Formula; System; Functional; Remark; Initial-state part of the N 1s shift (relative to N bonded to 2 C and Sb in gaseous Sb(NMe2)3) [eV]
α-cristobalite SiO2(101) with 4.9 Q³ silanols/nm²; "N atom (in C4H11N2Sb; bonded to 2 C and Sb) of the adsorbed product of the step O-Sb(NMe2)2* + H → O-Sb(NMe2)(NMeCH2)* + H2 (earlier: Sb(NMe2)3 binds at O-H and loses NMe2 as HNMe2), at a coverage of 0.61/nm²"; r2SCAN ΔSCF on r2SCAN+rVV10 geometries; "not checked against measurements; the product may have lower forms"; 1.94